crystal	space group	case	method	remark	result
tetragonal YGaO2S	P4mm	-	PBEsol	-	formation enthalpy -2.40 eV/atom
trigonal InAl2NAs2	P3m1	-1% biaxial strain in the (0001) plane	r2SCAN	without LO-TO splitting	top zone-centre optical mode 695 1/cm
SiGeN2O	P21	-	PBEsol	-	largest normal-mode wavenumber at the simulation cell's Brillouin-zone center 982.5 1/cm; ΔE_mix vs. Cmc21 Si2N2O and Cmc21 Ge2N2O 2.519 meV/atom
tetragonal Ta2Nb2Ru	I4/mmm	-	BLYP	-	average DOS within approximately ±0.2 eV of the Fermi level 0.694 states/eV per atom
NbCoSi	F-43m	-	AM05	without LO-TO splitting	top zone-centre optical mode 342 1/cm
orthorhombic TaW2Mo	Imm2	-	LDA	-	mean atomic volume 15.8 Å^3/atom
monoclinic Nb3SeTe8	C2/m	+3.38% shear strain between [100] and [010]	LDA	-	calculated bandgap energy 0.00 eV
TlGaSSe	C2/m	-	r2SCAN	-	hole conductivity effective mass (directional harmonic mean) 0.341 m0
rhombohedral NbCo3Si4	R3	-	LDA	-	formation enthalpy -0.47 eV/atom
tetragonal CaC4O4	I41/amd	-	r2SCAN	-	wavenumber of the lowest-lying optical phonon at the Brillouin zone centre (negative if imaginary) 59.37 1/cm; mean clamped-ion dielectric constant 2.797; orientationally averaged refractive index in the long-wavelength limit 1.672; double refraction (ne − no) 0.355
Cd2PbZnSTe3	Amm2	on the lattice of Cd2HgZnSTe3	PBEsol	without LO-TO splitting	top zone-centre optical mode 255 1/cm
orthorhombic Mo3Ge2Si4	C222	-	r2SCAN	doubtful: the gap is so narrow that the bands may be crossed or inverted	calculated lowest direct band-gap energy E_dir 0.564 eV
tetragonal Zr6CB5	P4/mmm	-	SevenNet-l3i5 (machine-learned potential)	-	elastic stiffness coefficient c44 58.24 GPa; ν_VRH 0.268; polycrystalline longitudinal elastic wave velocity vl 7.292 km/s; shear sound speed (polycrystalline) 4.105 km/s; Debye temperature derived from elastic moduli 557.5 K
Ni2AuPb	P4/mmm	-	PBEsol	-	average DOS within approximately ±0.2 eV of the Fermi level 0.520 states/eV per atom; Fermi-surface average of vF 4.158 10⁵ m/s; isotropic shear modulus μ (Hill approximation) 40.54 GPa; modulus of elasticity (Hill average) 111.7 GPa; elastic stiffness coefficient c11 230.4 GPa; elastic stiffness coefficient c12 88.24 GPa
monoclinic CsI2	C2/m	-	PBE0	-	calculated lowest direct band-gap energy E_dir 3.315 eV
hexagonal Sr3ZnAl3Si2	P-62m	-	TM	-	mean atomic volume 22.4 Å^3/atom
rhombohedral V2S3	R-3c	at 2 GPa	r2SCAN	-	wavenumber of the lowest-lying optical phonon at the Brillouin zone centre (negative if imaginary) 120.2 1/cm
TiNbSi	P4/nmm	-	LDA	-	formation enthalpy -0.58 eV/atom
tetragonal Cu2MnI4	I-42m	-	PBEsol	-	mean atomic volume 30.2 Å^3/atom
tetragonal Cs2KRbCa4Sb4	I4mm	-1% uniaxial strain along [100]	PBEsol	-	strain energy per atom 0.397 meV/atom; uniaxial stress σ (positive in tension) -0.317 GPa
rhombohedral CuAlSn2O6	R3	at 8 GPa	r2SCAN	-	cell parameter a 5.204 Å; c-axis lattice parameter 13.35 Å; crystallographic density Dx 6.746 g/cm³; average nearest-neighbor distance ⟨dNN⟩ 1.944 Å; minimum first-shell distance around O 1.881 Å; longest O bond length in the first coordination shell 2.126 Å
tetragonal Mo3WS12	P4	-	HSE06+D3	-	crystallographic density Dx 3.718 g/cm³; average nearest-neighbor distance ⟨dNN⟩ 2.114 Å; cell parameter a 5.729 Å; c-axis lattice parameter 11.66 Å; W–neighbour distance averaged over the 5 closest atoms 2.280 Å; Mo–neighbour distance averaged over the 5 closest atoms 2.285 Å
orthorhombic Al4PAs3	Pmm2	-	GFN1-xTB (tight binding)	-	incompressibility 68 GPa
Y2AsO2	I4/mmm	-	r2SCAN	-	average DOS within approximately ±0.4 eV of the Fermi level 0.175 states/eV per atom; largest normal-mode wavenumber at the simulation cell's Brillouin-zone center 640.1 1/cm
trigonal Mo3S3Se2Te	P3m1	+1.6% uniaxial strain along [1-100], other dimensions held	GFN1-xTB (tight binding)	doubtful: it relaxed to a cell whose proportions differ from the given one's by over 8%	strain energy per atom 2.048 meV/atom; uniaxial stress σ (positive in tension) 2.142 GPa
tetragonal Sc3RhGa2	P4/mmm	-	mBEEF	doubtful: the cell isn't fully relaxed	mean atomic volume 18.0 Å^3/atom
hexagonal K4Na2PAs	P-6m2	-	r2SCAN	-	cell parameter a 5.267 Å; c-axis lattice parameter 10.41 Å; crystallographic density Dx 2.046 g/cm³; average nearest-neighbor distance ⟨dNN⟩ 3.229 Å
Cd3ZnS2Se2	R3m	-	PET-OMat-S (machine-learned potential)	-	wavenumber of the lowest-lying optical phonon at the Brillouin zone centre (negative if imaginary) 29.87 1/cm
CdSnO2	I-42d	on the lattice of CdZnO2	MACE-MPA-0 (machine-learned potential)	-	wavenumber of the lowest-lying optical phonon at the Brillouin zone centre (negative if imaginary) -164.3 1/cm
orthorhombic IrPt2Fe	Pmmm	-	PET-OMat-S (machine-learned potential)	not the ground state	mean atomic volume 14.6 Å^3/atom
monoclinic CsRb2AuC4N4	Cc	-	PBEsol	doubtful: the cell isn't fully relaxed	mean clamped-ion dielectric constant 2.687; orientationally averaged refractive index in the long-wavelength limit 1.639
tetragonal Mg2Sc2Cu	I4/mmm	-	HSE06	-	wavenumber of the lowest-lying optical phonon at the Brillouin zone centre (negative if imaginary) 118.6 1/cm